Computed values

Compound  Symmetry  Method  Result  lab value
CdHgZn2S4  P3m1  PBE  elastic tensor component C13 39.64 GPa; elastic tensor component C33 113.1 GPa; elastic tensor component C44 18.70 GPa; Hill-averaged Poisson ratio 0.335; longitudinal sound speed in the polycrystalline material 4.138 km/s; polycrystalline transverse sound velocity 2.063 km/s  -
ordered In₀.₅Al₀.₅Sb  P3m1, #156  r²SCAN  elastic tensor component C13 23.70 GPa; elastic tensor component C33 105.1 GPa; elastic tensor component C44 21.42 GPa; Hill-averaged Poisson ratio 0.271; empirically predicted hardness HV 4.015 GPa; longitudinal sound speed in the polycrystalline material 4.129 km/s  -
ReSSe  R3m, #160  r2SCAN+rVV10  elastic tensor component C13 36.73 GPa; elastic tensor component C33 55.15 GPa; elastic tensor component C44 11.60 GPa; Hill-averaged Poisson ratio 0.322  -
BaHfZn₂  P4/mmm, #123  PBEsol  elastic tensor component C13 47.64 GPa; elastic tensor component C33 97.89 GPa; elastic tensor component C44 33.52 GPa; Hill-averaged Poisson ratio 0.279; longitudinal sound speed in the polycrystalline material 3.435 km/s; polycrystalline transverse sound velocity 1.903 km/s  -
CuO₂Sn  P4mm, #99  PBE+D3(BJ)  elastic tensor component C13 27.32 GPa; elastic tensor component C33 14.49 GPa; elastic tensor component C44 3.94 GPa; Hill-averaged Poisson ratio 0.318  -
omega-phase Hf  -  LDA  elastic tensor component C13 58.45 GPa; elastic tensor component C33 262.6 GPa; elastic tensor component C44 49.41 GPa; Hill-averaged Poisson ratio 0.282; longitudinal sound speed in the polycrystalline material 3.805 km/s; polycrystalline transverse sound velocity 2.097 km/s  Hf (P63/mmc): longitudinal speed of sound = 3671 m/s; Hf (hcp, P63/mmc): Poisson's ratio = 0.289, transverse speed of sound = 2000 m/s
Al₂In  P3̄m1, #164  PBE  elastic tensor component C13 38.00 GPa; elastic tensor component C33 74.02 GPa; elastic tensor component C44 1.16 GPa; Hill-averaged Poisson ratio 0.444  -
ordered YSc₀.₅In₀.₅N₂  I4̄m2, #119  PBEsol  elastic tensor component C13 111.9 GPa; elastic tensor component C33 324.0 GPa; elastic tensor component C44 103.0 GPa; Hill-averaged Poisson ratio 0.247; longitudinal sound speed in the polycrystalline material 7.209 km/s; polycrystalline transverse sound velocity 4.180 km/s  -
I₅Pb₂Rb  I4/mcm, #140  PBE+D3(BJ)  elastic tensor component C13 9.36 GPa; elastic tensor component C33 21.90 GPa; elastic tensor component C44 10.29 GPa  -
Al3AsSb2  P-4m2  PBE  elastic tensor component C13 39.48 GPa; elastic tensor component C33 83.03 GPa; elastic tensor component C44 39.84 GPa  -
CGe₃  P3m1, #156  LDA  elastic tensor component C13 53.63 GPa; elastic tensor component C33 262.1 GPa; elastic tensor component C44 59.34 GPa; Hill-averaged Poisson ratio 0.254; empirically predicted hardness HV 9.213 GPa; longitudinal sound speed in the polycrystalline material 5.609 km/s  -
AsIn₃P₂  I4̄m2, #119  PBE  elastic tensor component C13 40.24 GPa; elastic tensor component C33 77.17 GPa; elastic tensor component C44 35.97 GPa; Hill-averaged Poisson ratio 0.279; empirically predicted hardness HV 4.152 GPa; longitudinal sound speed in the polycrystalline material 4.318 km/s  -
MoN₂Ti  P3̄m1, #164  revPBE  elastic tensor component C13 160.7 GPa; elastic tensor component C33 726.0 GPa; elastic tensor component C44 233.0 GPa; Hill-averaged Poisson ratio 0.220; longitudinal sound speed in the polycrystalline material 9.004 km/s; polycrystalline transverse sound velocity 5.395 km/s  -
ordered Sr₀.₅Ca₀.₅O  P4/mmm, #123  r²SCAN  elastic tensor component C13 53.32 GPa; elastic tensor component C33 204.0 GPa; elastic tensor component C44 64.72 GPa; Hill-averaged Poisson ratio 0.229; longitudinal sound speed in the polycrystalline material 6.759 km/s; polycrystalline transverse sound velocity 4.008 km/s  -
O₆Pb₂SnTi  P4mm, #99  PBE  elastic tensor component C13 53.31 GPa; elastic tensor component C33 52.38 GPa; elastic tensor component C44 17.28 GPa; Hill-averaged Poisson ratio 0.316; longitudinal sound speed in the polycrystalline material 3.800 km/s; polycrystalline transverse sound velocity 1.972 km/s  -
ordered InSe₀.₅S₀.₅  P6̄m2, #187  PBE+D3  elastic tensor component C13 14.25 GPa; elastic tensor component C33 41.92 GPa; elastic tensor component C44 9.09 GPa; Hill-averaged Poisson ratio 0.284  -